Calculations on Cs<sub>2</sub>KCu<sub>3</sub>As<sub>2</sub> (space group R-3m) with HSE06 (remark: doubtful: the cell and its end members may not have kept one structure) yield an energy of mixing from K3Cu3As2 and Cs3Cu3As2 in the R-3m structure of 46.32 meV/atom.